Compound, System, Functional, Remark, Expansion across the wall [pm]
the 180° domain wall on (10-10) in wurtzite InN, "the zigzag inversion boundary IDB*, at -4% biaxial strain across the polar axis", r2SCAN+rVV10, this method missed its lab check; one structure has almost no gap, 6
180° polarization domain wall on (10-10) in wurtzite-structure AlN, "zigzag inversion domain boundary of IDB* type, (0001) biaxial strain of +1%", r2SCAN+rVV10, this method missed its lab check, 3